At the a learned potential, harmonic, on a structure that the potential relaxed and DFT didn't level, CaCu$_{2}$Cd$_{3}$ (space group P6/mmm, hexagonal) (element: Ca) shows a lowest optical phonon at Γ (negative if imaginary) by a learned potential of 42 cm⁻¹, a highest phonon at Γ without the LO shift by a learned potential of 209 cm⁻¹, a lowest phonon among the waves that double the cell (negative if imaginary) by a learned potential of -24 cm⁻¹, a most imaginary phonon (negative, or 0 if there is none) by a learned potential of -24 cm⁻¹ and a top of the phonon spectrum by a learned potential of 236 cm⁻¹. At the DFT-r2SCAN level, tetragonal CsAuI3 perovskite (space group I4/mmm) shows an electronic permittivity by r2SCAN of 11.46. At the r²SCAN, from the optical spectrum level, ScVC$_{2}$ (space group R$\bar{3}$m, rhombohedral) shows a plasma energy of the free electrons of 3.41 eV. According to DFT-PBEsol, PdAg$_{2}$Cd (space group P4/mmm, tetragonal) has a phonon-limited resistivity at 300 K along the best direction of 3.07 μΩ cm, a ratio of the highest to the lowest resistivity by direction of 1.88, a phonon-limited resistivity at 77 K by Ziman's formula of 0.69 μΩ cm, a rise of the phonon-limited resistivity with temperature at 300 K of 0.35 % per K, a Drude lifetime of the electrons at 300 K of 34.0 fs and a plasma energy in PBEsol of 6.29 eV. At the r²SCAN+rVV10 level, LiCuGe (space group P4/nmm, tetragonal) shows an energy of formation of -0.13 eV/atom. According to DFT-PBEsol, Ti$_{4}$AlPN$_{2}$ (space group P$\bar{6}$m2, hexagonal) has an energy of formation of -1.42 eV/atom. According to a constant relaxation time in r²SCAN, Li2TbTl (space group Fm-3m) (temperature: 300, doping: 20) has a Seebeck coefficient with 10²⁰ electrons per cm³ at 300 K from the bands alone of -19 μV/K and a Seebeck coefficient with 10²⁰ holes per cm³ at 300 K from the bands alone of -17 μV/K. According to PBEsol, Reuss's bound at 300 K, Hg$_{3}$Tl$_{7}$ (space group P6$_{3}$mc, hexagonal) has a Reuss bulk modulus at 300 K by PBEsol of 30 GPa.